tetragonal CaTiO<sub>2</sub>S in P4/mmm, #123 by revPBE (remark: doubtful: it includes the strain energy of another functional's geometry) → formation energy from the elements -2.3 eV/atom
SnTiS<sub>2</sub>Se<sub>2</sub>, atomically thin sheet by PBEsol → formation energy from the elements -0.7 eV/atom
trigonal Ti<sub>5</sub>SSe<sub>5</sub>Te<sub>4</sub> in P3m1, #156 by r2SCAN+rVV10 (remark: doubtful: it includes the strain energy of another functional's geometry) → formation energy from the elements -1.1 eV/atom
rhombohedral silver gallium telluride in R3m, #160 by LDA (remark: doubtful: it includes the strain energy of another functional's geometry) → formation energy from the elements 0.0 eV/atom; vs expt.: AgGaTe2 (I-42d): formation enthalpy = -0.3633 eV/atom
Hf3ZrCN3 in Amm2 by PBEsol (remark: doubtful: it includes the strain energy of another functional's geometry) → formation energy from the elements -1.8 eV/atom
trigonal Sn<sub>2</sub>GeS<sub>3</sub> in P-3m1, #164 by PBE → formation energy from the elements -0.3 eV/atom
willemite-II Si3N4 in I-43d by PET-MAD-S 1.6 (machine-learned potential) → formation energy from the elements -1.2 eV/atom; vs expt.: Si3N4 (β, P63): formation enthalpy = -827.8 kJ/mol
orthorhombic MoSO<sub>6</sub> in Pmn2<sub>1</sub>, #31 by rev-vdW-DF2 → formation energy from the elements -1.4 eV/atom
SnReTe4 in P-6m2 by rSCAN (remark: doubtful: it includes the strain energy of another functional's geometry) → formation energy from the elements 0.2 eV/atom
Sb8Te9 in R-3m by LDA → formation energy from the elements -0.1 eV/atom
orthorhombic ZrTa<sub>3</sub>Si<sub>4</sub> in Pmm2, #25 by PBE (remark: doubtful: it includes the strain energy of another functional's geometry) → formation energy from the elements -0.3 eV/atom
monoclinic NbMo<sub>3</sub>Si<sub>3</sub>Ge in Pm, #6 by PBEsol → formation energy from the elements -0.3 eV/atom
tetragonal CsTlOs<sub>4</sub>O<sub>12</sub> in I-4m2, #119 by PBEsol → formation energy from the elements -1.2 eV/atom
monoclinic CoPdNi<sub>2</sub>Ge<sub>4</sub> in Pm, #6 by optB86b-vdW (remark: doubtful: it includes the strain energy of another functional's geometry) → formation energy from the elements -0.3 eV/atom
tetragonal Ti<sub>2</sub>Pt<sub>2</sub>SiGe in P-4m2, #115 by PBE → formation energy from the elements -0.9 eV/atom
rhombohedral AuFeMn<sub>2</sub>O<sub>6</sub> in R3, #146 by r2SCAN (remark: doubtful: it includes the strain energy of another functional's geometry) → formation energy from the elements -1.4 eV/atom
hexagonal Ti<sub>12</sub>Zn<sub>2</sub>TlSn in P-6m2, #187 by PBEsol → formation energy from the elements -0.1 eV/atom
Na2La2Si3O10 in I4/mmm by r2SCAN → formation energy from the elements -3.0 eV/atom
PdNi3Si4 in Pm by PBE (remark: doubtful: it includes the strain energy of another functional's geometry) → formation energy from the elements -0.5 eV/atom
tetragonal MgYGaO<sub>4</sub> in I4mm, #107 by PBE → formation energy from the elements -2.4 eV/atom
In2PSb in P3m1 by PBE → formation energy from the elements -0.1 eV/atom
PdLi2I6 in I4/mmm by PET-OMat-S (machine-learned potential) → formation energy from the elements -0.5 eV/atom
rhombohedral NbSSe in R3m, #160 by PBE+D3(BJ) → formation energy from the elements -1.0 eV/atom
MoVS2Te2 in P3m1 by PBE+D3(BJ) → formation energy from the elements -0.6 eV/atom